NiCo2O4 in Fd-3m
functional: r2SCAN meta-GGA
E$_f$: -1.3 eV per atom

HfZr$_4$TiN$_6$ in Pm, #6
functional: MACE-MPA-0 (machine-learned potential)
E$_f$: -1.7 eV per atom